Computed values

Li2Pb2Se2Te [R-3m, rhombohedral] by r2SCAN+rVV10 -> formation energy per atom -0.91 eV atom⁻¹
HfSi2P4 [R-3m] by r2SCAN -> formation energy per atom -0.45 eV atom⁻¹
Cu5In2O10Sc3 [P-1, triclinic] by r2SCAN -> formation energy per atom -2.07 eV atom⁻¹
Nb2S2Ta3 [I4/mmm, tetragonal] by PBEsol -> formation energy per atom -0.64 eV atom⁻¹
AlB4Fe3Mn2 [Pmmm, orthorhombic] by r2SCAN -> formation energy per atom -0.30 eV atom⁻¹
Cl4GdLi [I41/a, tetragonal] by r2SCAN -> formation energy per atom -2.42 eV atom⁻¹
Sr4Ca2Pb2Mg3NiW4O24 [P-1] by r2SCAN -> formation energy per atom -2.68 eV atom⁻¹
brunogeierite (Fe2GeO4) by r2SCAN+U -> formation energy per atom -1.72 eV atom⁻¹
O5Sc2Si [Pnnm, orthorhombic] by r2SCAN -> formation energy per atom -3.52 eV atom⁻¹
Rb3S2Se4Y3 [Cmcm, orthorhombic] by r2SCAN -> formation energy per atom -2.07 eV atom⁻¹
Cu16AuB15S32 [P-4] by r2SCANh -> formation energy per atom -0.43 eV atom⁻¹
HfN3Sc3 [Pm-3m, cubic] by r2SCAN -> formation energy per atom -1.78 eV atom⁻¹
B2C4CsN [C2/c, monoclinic] by r2SCAN+rVV10 -> formation energy per atom -0.49 eV atom⁻¹
AgCdHgTe3 [C2/m, monoclinic] by r2SCAN -> formation energy per atom -0.19 eV atom⁻¹
α-Mn-type Hf5Re24 by r2SCAN -> formation energy per atom -0.29 eV atom⁻¹
CuO3Sr2 [Immm, orthorhombic] by r2SCAN+U -> formation energy per atom -2.38 eV atom⁻¹